Simulation summary

r2SCAN run on Sr5Ru3 (space group R-3m) finished: maximum local magnetic moment = 0.14 Bohr magnetons, magnetisation μ0M = 0.03 T
r2SCAN run on CrFe2P3 (space group P21/c) finished: enthalpy of formation = -0.4 eV atom⁻¹
r2SCAN+U run on Y3MnO6 (space group P21/c) finished: magnetization M = 0.0 μ_B/atom
r2SCAN run on niobium(III) oxide (space group Pbcn), ISPIN = 1 finished: average volume per atom = 11 Å^3/atom
r2SCAN run on ZrNbO3N (space group P21), (100) surface finished: IP = 7.2 eV
r2SCAN run on YGe3N5 (space group Pna21) finished: magnetization M = 0.0 μ_B/atom
r2SCAN run on Ti3FeCo2N (space group Fd-3m) finished: enthalpy of formation = -0.8 eV atom⁻¹
HSE06 with spin-orbit coupling run on bismuth oxide (space group Fd-3m) finished: computed VBM–CBM gap = 3.5 eV; vs measured: Bi2O3 (P21/c): band gap = 2.8 eV (approximate)
GW (G0W0 from HSE06) run on Cs4WS5 (space group P21/m), start: HSE06 finished: computed VBM–CBM gap = 2.4 eV
r2SCAN run on WReCo2 (space group Amm2) finished: average volume per atom = 13 Å^3/atom
r2SCAN run on Ga2C (space group P2/m) finished: computed VBM–CBM gap = 0.0 eV
r2SCAN run on Al3NbO6 (space group Cm), ISPIN = 1 finished: crystallographic density Dx = 4.43 g cm⁻³, cohesive energy = 6.43 eV atom⁻¹, Fermi-level density of states = 0.036 per eV per atom
r2SCAN+rVV10 run on cobalt(II) sulfide (space group P63mc) finished: magnetization M = 0.0 μ_B/atom
r2SCAN+rVV10 run on Na13Sn4TcO18 (space group C2) finished: enthalpy of formation = -1.9 eV atom⁻¹
r2SCAN+rVV10 run on Co3AsP (space group P4/nmm) finished: crystallographic density Dx = 6.94 g cm⁻³, E_hull (compound itself excluded from the hull) = 144 meV per atom, cohesive energy = 4.54 eV atom⁻¹, Fermi-level density of states = 0.57 per eV per atom
r2SCAN run on CuIn2Ge2N5 (space group R-3m) finished: enthalpy of formation = 0.1 eV atom⁻¹